formula	case	theory	remark	result
reaction Al(CH3)* → Al* + CH3* on Al/Ni-terminated NiAl(110) precovered with 5.3 Al(CH3) per nm²	lateral cell area: 0.94 nm²	RPBE//rev-vdW-DF2	this method puts whole depositions too far uphill	reaction energy (each species adsorbed separately) 1.53 eV
reaction Ir(MeCp)(chd)* + O* → Ir(cyclo[C(CH2)CHCHCHCH])(chd)* + OH* on Ir(100)	chd: 1,3-cyclohexadiene	optB88-vdW//rev-vdW-DF2	this method puts whole depositions too far uphill; an adsorbate's ring lies on the surface, and has nearly left its metal	reaction energy (each species adsorbed separately) -1.33 eV
amorphous Si3N4 with 4.3 NH2 and 4.3 NH per nm²	etch step (*N)3SiF + HCl(g) → (*N)2SiClF + *NH (HCl breaking the Si-N back bond), at the Si that starts bonded to F at 1.61, N at 1.74, N at 1.74 and N at 1.75 Å, whose 1.74 Å bond breaks, 1.16 nm² cell	HSE06-D3(BJ)//r²SCAN+rVV10	not checked against measurements; its edge-sharing tetrahedra may be unusually reactive; one patch of a glass that a learned potential made; one site of one small amorphous model; the surface is metastable, as it has a lower form	reaction energy (from the separated reactants to the product) -0.50 eV
SiH₃Cl* → SiH₃* + Cl* elementary reaction on Si-terminated PtSi ((011) facet, axes b < a < c) with an F precoverage of 5.1 per nm²	lateral cell area: 1.58 nm²	optB88-vdW//rev-vdW-DF2	not checked against measurements; the surface itself rearranges; the layer rearranges into a higher form than its reference, and a lower one may exist	reaction energy (each species adsorbed separately) 0.12 eV
(2×1)-reconstructed Si₀.₅Ge₀.₅(100) surface with each dimer atom terminated by one fluorine atom	etch step (*Ge)(*Si)SiF2 + H(g) → (*Ge)SiHF2 + *Si• (H• breaking the Si-Si back bond; once the site has reacted with 1 F2), at a site with one Si that starts bonded to F at 1.59, F at 1.59, Si at 2.34 and Ge at 2.38 Å, whose 2.34 Å bond breaks, 1.22 nm² cell	rev-vdW-DF2//r²SCAN+rVV10	not checked against measurements; one random arrangement of the alloy	reaction energy (from the separated reactants to the product) -1.47 eV
the reaction Ta(HN(CH3)2)(N(CH3)2)4(NH2)* → Ta(N(CH3)2)4(NH2)* + HN(CH3)2* on N-terminated ε-TaN(10-11)	-	RPBE//rev-vdW-DF2	this method puts whole depositions too far uphill	reaction energy (each species adsorbed separately) -1.39 eV
reaction Ru(Me-amd)2(CO)2* → Ru(Me-amd)(CO)2* + Me-amd* on Al/Ru-terminated RuAl(110)	Me-amd: N,N'-dimethylacetamidinate	optB88-vdW//rev-vdW-DF2	this method puts whole depositions too far uphill	reaction energy (each species adsorbed separately) -0.67 eV
clean Ge(001)-(2×1) apart from the reaction site	reaction I* + H* → HI(g) (recombinative desorption) at facing atoms of two dimer rows (Ge-I and Sn-H), lateral cell area of 2.56 nm²	RPBE//r²SCAN+rVV10	not checked against measurements	reaction energy (to the separated products) 0.85 eV
cleavage of hydrogen from surface-bound CH₃N(CH₂)CH₃, with CH₃N(CH₂)CH₂ and H both staying adsorbed, on Ni₂Al₃(10-11) terminated by aluminum	-	r²SCAN+rVV10//rev-vdW-DF2	not checked against measurements	reaction energy (each species adsorbed separately) -0.45 eV
PH_ads → H_ads + P_ads on CoSi₂(110), Co/Si-terminated	-	RPBE//rev-vdW-DF2	not checked against measurements	reaction energy (each species adsorbed separately) -0.48 eV
Al–N(CH₃)₂ bond cleavage in Al(N(CH₃)₂)I2* to AlI₂* + N(CH₃)₂* on the Al-terminated (110) surface of D023-ZrAl₃	-	rev-vdW-DF2	this method puts whole depositions too far uphill	reaction energy (each species adsorbed separately) -0.15 eV
clean Ge(001)-(2×1) apart from the reaction site	reaction GeH2* → GeH* + H* (decomposition of an adsorbed fragment; the group's H moves to a surface Ge atom that is bonded to its site) bridging neighbouring atoms of two dimers in one row (Ge and Ge), lateral cell area of 2.56 nm²	r²SCAN+rVV10	not checked against measurements; the surface rearranged as it relaxed	reaction energy (to the product, at the best site found) -0.74 eV
surface reaction SiCHCH₂* → CH₂CH* + Si* over θ-CuAl₂(101) (Al/Cu termination)	-	rev-vdW-DF2	not checked against measurements	reaction energy (each species adsorbed separately) -0.14 eV
CHC* → C2* + H* on the Mo/Si-terminated (110) surface of tetragonal MoSi₂	-	RPBE//rev-vdW-DF2	not checked against measurements	reaction energy (each species adsorbed separately) 0.28 eV
CH₃OH* → CH₃* + OH* on the Mo(110) surface with 1.7 PhEt nm⁻² preadsorbed	1.75 nm² cell, PhEt: ethylbenzene	RPBE//rev-vdW-DF2	not checked against measurements; the search may have missed a lower arrangement of the layer	reaction energy (each species adsorbed separately) -1.47 eV
elementary step TiI₄* + SiCl₃* → TiI₃* + SiCl₃I* on Si/Ti-terminated Ti₅Si₃(0001)	-	optB88-vdW//rev-vdW-DF2	this method puts whole depositions too far uphill; the program warned about an electronic state	reaction energy (each species adsorbed separately) 0.27 eV